formula, symmetry, system, functional, remark, result
Co2Ag3Cu, P3m1, -, DFT-r2SCAN, -, elastic constant C13 75.26 GPa; elastic constant C33 204.7 GPa; elastic constant C44 29.35 GPa; largest spin moment on one atom 2.084 μB; Poisson's ratio (Hill average) 0.352; longitudinal speed of sound in a polycrystal 4.432 km/s
GaAl4As2Sb3, I-4m2, -, PET-OMat-S+D3(BJ) (machine-learned potential), -, bulk modulus 59 GPa
CaPb2Te3, P-3m1, "neutral missing Ca atom, 24 atoms per supercell, pure elements as reference", DFT-r2SCAN, -, defect formation energy 5.1 eV
YNiZnSi2, I-4m2, "neutral Ni vacancy, 25-atom cell, from the pure elements", DFT-PBEsol, -, defect formation energy 2.0 eV
PdAgZn2, Fm-3m, "(110) surface, 10.8 Å film", rev-vdW-DF2, doubtful: it includes the strain energy of another functional's geometry, surface energy 1.2 J/m2
La6CN2, P-1, -, DFT-HSE06, -, density of states within about 0.2 eV of the Fermi level 0.691 states/eV per atom
RbNaO(100) surface, P4/nmm, 6.1 Å thick, WC, -, electron affinity 1.5 eV
Sc4PdIn3, -, "(110)-oriented film, ~9 Å thick, indexed on the ordered crystal's axes, outermost In replaced by Tl", DFT-PBEsol, -, density of states within about 0.2 eV of the Fermi level 0.876 states/eV per atom